Simulation summary

[rev-vdW-DF2] clean Ru(0001), band of the skeletal bend at B bonded to two F and Ru (the higher in wavenumber of 2 such; one mode per cell) at the reacting site before the step F* + BF2* → BF3 (earlier: BF3 dissociates at its bond to F), 1.0 nm² surface cell (remark: such values missed their lab check in r2SCAN+rVV10): harmonic vibrational wavenumber ν̃ = 545 1/cm
[RPBE at r2SCAN's lattice] low quartz (SiO2), boron dopant on a silicon site paired with a magnesium dopant on a silicon site, charge -1, C1 symmetry, local vibrational mode: the 3rd highest of 4, in a phonon gap (remark: its lab check passed, but had no case like this): ω_harm = 895 1/cm
[r2SCAN+rVV10] Si0.5Ge0.5(100), with OH on each dimer's Si and H on its Ge, on alternate sides of the row, band of the bend of GeH bonded to Ge and two Si (4 modes per cell), 1.2 nm² surface cell (remark: one random arrangement of the alloy): ω_harm (intensity-weighted mean) = 564 1/cm, harmonic wavenumber with deuterium substituted for hydrogen = 403 1/cm
[r2SCAN+rVV10] m-HfO2(-111) surface without adsorbates, band of the C-H stretch of CH3 bonded to N (mixed with the symmetric C-H stretch of CH3 bonded to Si; the 2nd highest in wavenumber of 3 such; one mode per cell) at the reacting site after the step SiMe3(NMe2) → SiMe3* + NMe2*, 1.3 nm² surface cell (remark: such values missed their lab check in r2SCAN+rVV10; the product may have lower forms): harmonic vibrational wavenumber ν̃ = 3003 1/cm, Morse estimate of the anharmonic vibrational wave number = 2873 1/cm, harmonic wavenumber with deuterium substituted for hydrogen = 2190 1/cm
[rev-vdW-DF2] clean Si0.25Ge0.75(001)-2×1, band of the Ge-H stretch of GeH3 bonded to Si (one mode per cell) at the reacting site after the step GeH4(g) → GeH3* + H* (at the two atoms of one dimer (bare Si and bare Si)), 2.5 nm² surface cell (remark: the product may have lower forms): harmonic vibrational wavenumber ν̃ = 2049 1/cm
[PBEsol] (0001) surface of β-Si3N4 bearing 6.0 NH2 and 6.0 NH per square nanometer, band of the rock of CH2 bonded to C and Si (mixed with the rock of CH3 bonded to C; the higher in wavenumber of 2 such; one mode per cell) at the reacting site after the step N-H* + Si(nPr)Cl3 → N-Si(nPr)Cl2* + HCl, 1.5 nm² surface cell (remark: such values missed their lab check in r2SCAN+rVV10; the product may have lower forms): harmonic vibrational wavenumber ν̃ = 787 1/cm
[ωB97X-D3(BJ)] gaseous Y(SH)⁺, doublet, cation of: (sulfanyl)yttrium: ω_harm (mode 1 of 3, numbered by increasing wavenumber) = 365 1/cm, ω_harm (mode 2 of 3, numbered by increasing wavenumber) = 445 1/cm, ω_harm (mode 3 of 3, numbered by increasing wavenumber) = 2669 1/cm
[PBEsol at r2SCAN's lattice] wurtzite AlN, carbon interstitial defect, charge +4, C3v symmetry, local vibrational mode: the highest of 2, 2-fold degenerate: ω_harm = 1236 1/cm
[rev-vdW-DF2] OH-terminated α-Al2O3(0001) with 15.3 bridging OH nm⁻², band of the Hf-O stretch of O bonded to two Al and Hf (mixed with the skeletal bend at Al bonded to six O; Al-O stretch of O bonded to two Al and Hf; one mode per cell) at the reacting site after the step O-HfCl3* + H2O → O-HfCl2(OH)* + HCl (earlier: HfCl4 binds at O-H and loses Cl as HCl), 1.4 nm² surface cell (remark: such values missed their lab check in r2SCAN+rVV10; the product may have lower forms): harmonic vibrational wavenumber ν̃ = 748 1/cm
[rev-vdW-DF2] Ge(110) covered with hydrogen except at the reacting site, band of the umbrella of CH3 bonded to Si (one mode per cell) at the reacting site after the step SiH3CH3(g) → SiH2CH3* + H* (at two bonded surface atoms (bare Ge and bare Ge)), 1.4 nm² surface cell (remark: the product may have lower forms): harmonic vibrational wavenumber ν̃ = 1234 1/cm
[PBEsol at r2SCAN's lattice] diamond cubic Si [Fd-3m], substitutional boron paired with an oxygen interstitial defect, charge -1, C1 but nearly Cs symmetry, local vibrational mode: the 2nd highest of 5: harmonic frequency calculated in the 64-atom host supercell with one k-point = 671 1/cm
[RPBE at r2SCAN's lattice] hexagonal GaN, boron dopant on a gallium site paired with a fluorine dopant on a nitrogen site, charge 0, C3v symmetry, local vibrational mode: the 2nd highest of 5, 2-fold degenerate (remark: may lie within the host's longitudinal optical band): ω_harm = 801 1/cm
[ωB97X-D3(BJ)] gaseous ScCl2I⁻, doublet, anion of: dichloroiodoscandium: ω_harm (mode 1 of 6, numbered by increasing wavenumber) = 60 1/cm, ω_harm (mode 2 of 6, numbered by increasing wavenumber) = 74 1/cm, ω_harm (mode 3 of 6, numbered by increasing wavenumber) = 77 1/cm, ω_harm (mode 4 of 6, numbered by increasing wavenumber) = 201 1/cm, ω_harm (mode 5 of 6, numbered by increasing wavenumber) = 344 1/cm, ω_harm (mode 6 of 6, numbered by increasing wavenumber) = 387 1/cm
[PBEsol at r2SCAN's lattice] 4H-SiC [P63mc], silicon antisite on the carbon site paired with the carbon vacancy, 4H polytype, charge 0, C1 symmetry, local vibrational mode: the highest of 2, in a phonon gap (remark: its lab check passed, but had no case like this): ω_harm = 637 1/cm
[r2SCAN+rVV10] diamond(111) with one C–H bond at each surface C atom, gain peak (mostly the antisymmetric deformation of CH3 bonded to Si) in the infrared difference spectrum (after less before, reacting groups only, field normal to the surface, 20 cm-1 line width) of the step C-H* + SiMe3(NMe2) → C-SiMe3* + HNMe2, 0.9 nm² surface cell (remark: the product may have lower forms): harmonic vibrational wavenumber ν̃ = 1470 1/cm
[RPBE at r2SCAN's lattice] wurtzite ZnO [P63mc], tin dopant on a zinc site paired with a hydrogen interstitial defect, charge +1, Cs symmetry, local vibrational mode: the highest of 4, mainly a stretch of O-H: ω_harm = 3433 1/cm
[HSE06 at r2SCAN's lattice] hafnon (HfSiO4), hydrogen interstitial defect paired with a hydrogen interstitial defect, charge 0, C2 symmetry, local vibrational mode: the 2nd highest of 2, mainly a rattling of the whole H2 molecule: ω_harm = 1206 1/cm
[r2SCAN+rVV10] hydroxylated MgO(111), with 13.1 bridging OH per nm², band of the torsion of CH3 bonded to Si (mixed with the motion of the slab's own bonds; 2 modes per cell) at the reacting site after the step O-H* + SiMe3(NMe2) → O-SiMe3* + HNMe2, 0.9 nm² surface cell (remark: such values missed their lab check in r2SCAN+rVV10; the product may have lower forms; less sure, as it couples to atoms that were held): ω_harm (intensity-weighted mean) = 311 1/cm
[HSE06 at r2SCAN's lattice] ZB GaAs, arsenic antisite on the gallium site paired with a carbon dopant on an arsenic site, charge -1, C3v symmetry, local vibrational mode: the 2nd highest of 2 (remark: the cell may be too small): harmonic frequency calculated in the 64-atom host supercell with one k-point = 472 1/cm
[HSE06] h-BN [P63/mmc], boron vacancy paired with a hydrogen interstitial defect, at the measured lattice, charge -1, C2v symmetry, local vibrational mode: the only one, mainly a stretch of N-H: ω_harm = 3291 1/cm
[ωB97X-D3(BJ)] gaseous CrO2Br⁺, singlet, cation of: bromodioxochromium (remark: a ground state's spin is unsure): ω_harm (mode 1 of 6, numbered by increasing wavenumber) = 206 1/cm, ω_harm (mode 2 of 6, numbered by increasing wavenumber) = 224 1/cm, ω_harm (mode 3 of 6, numbered by increasing wavenumber) = 372 1/cm, ω_harm (mode 4 of 6, numbered by increasing wavenumber) = 498 1/cm, ω_harm (mode 5 of 6, numbered by increasing wavenumber) = 1166 1/cm, ω_harm (mode 6 of 6, numbered by increasing wavenumber) = 1194 1/cm
[RPBE at r2SCAN's lattice] bixbyite In2O3 [Ia-3], C on O's site next to C on O's site, charge +4, C1 symmetry, local vibrational mode: the 2nd highest of 6 found about its light atoms (remark: its lab check passed, but had no case like this; further local modes may be missing): ω_harm = 1174 1/cm